DFT results

PBE0-D3(BJ) gives the gas-phase reaction WBr3 → WBr2 + Br a d(W-Br) to the leaving ligand in the reactant of 2.380 Å, a cumulative Wiberg-Mayer bond order of the leaving ligand to the remaining fragment of 1.03, a compliance-based force constant of the bond that breaks of 247 N/m, a Bader fragment charge of the leaving ligand before dissociation of -0.47 e and a vertical electronic dissociation energy (unrelaxed fragments) of 390 kJ/mol. PBE0-D3(BJ) gives the gas-phase reaction WOBr4 → WOBr3 + Br a d(W-Br) to the leaving ligand in the reactant of 2.441 Å, a cumulative Wiberg-Mayer bond order of the leaving ligand to the remaining fragment of 0.91, a compliance-based force constant of the bond that breaks of 182 N/m, a Bader fragment charge of the leaving ligand before dissociation of -0.42 e and a vertical electronic dissociation energy (unrelaxed fragments) of 309 kJ/mol. PBE0-D3(BJ) gives the gas-phase reaction WBr2 → WBr + Br (remark: a ground state's spin is unsure) a d(W-Br) to the leaving ligand in the reactant of 2.399 Å, a cumulative Wiberg-Mayer bond order of the leaving ligand to the remaining fragment of 0.98, a compliance-based force constant of the bond that breaks of 227 N/m, a Bader fragment charge of the leaving ligand before dissociation of -0.53 e and a vertical electronic dissociation energy (unrelaxed fragments) of 383 kJ/mol.